Calculated properties

When the reaction Si-O + NH3 → Si-NH2 + H-O of one molecule with one Si-O bond in SiO$_2$ in non-crystalline form (site-averaged over 3 representative bonds) is calculated with r2SCAN+rVV10 (remark: barely checked against measurements; a learned potential made the glass; probably about 0.2 eV too low, to judge by coupled cluster on molecules; at some sites it includes the molecule's move from another atom, where it may react more easily), the E$_{act}$ with respect to the molecule's most favorable state next to the bond is 2.15 eV.

When the reaction Si2H6 → SiH3* + SiH3* on clean p(2×2)-reconstructed Si(100) surface with asymmetric dimers (A = 1.18 nm² per cell) is calculated with optB88-vdW//r2SCAN+rVV10 (remark: r2SCAN+rVV10 missed its lab check on barriers; a lower path may exist; an approximate top, which may be no true saddle), the activation energy E$_a$ referenced to the adsorbed state is 0.78 eV and the apparent barrier (transition state vs. separated reactants) is 0.10 eV.

We ran ωB97M-V//r2SCAN+rVV10 with a CCSD(T) cluster correction on the reaction SiH3CH3(g) → SiH2CH3* + H* (dissociative adsorption) at the two atoms of one dimer (bare Ge and bare Ge) on Si(001)-(2×1) with all other surface sites capped by H (A = 2.36 nm² per surface cell) (remark: r2SCAN+rVV10 missed its lab check on barriers) and found that its E$_a$ (relative to the adsorbed state) is 0.62 eV, its apparent activation energy (TS relative to the separated reactants) is 0.17 eV, its backward reaction barrier is 2.14 eV and its overall activation energy, largest rise from any state to a later one is 0.62 eV.